Calculated properties

Crystal	Space group	System	Functional	Remark	Result
Ta5Te2	I4/mmm	-	rev-vdW-DF2	-	density of states within about 0.2 eV of the Fermi energy 0.720 states/eV per atom
CsCl-type ZnLu	-	-	GGA-PBEsol	-	density of states within about 0.2 eV of the Fermi energy 0.847 states/eV per atom; ⟨vF⟩ 3.998 10⁵ m/s
Ni2MnV	I4/mmm, tetragonal	-	OFR2	doubtful	density of states within about 0.2 eV of the Fermi energy 0.626 states/eV per atom; ⟨vF⟩ 3.325 10⁵ m/s; spin polarization around the Fermi energy -33.65 %; highest spin magnetic moment among all atomic sites 2.746 μ_B
Cr3Ta2C2N3	P3m1, trigonal	-2.25% biaxial strain in (0001), no Poisson relaxation	rSCAN	-	density of states within about 0.2 eV of the Fermi energy 0.220 states/eV per atom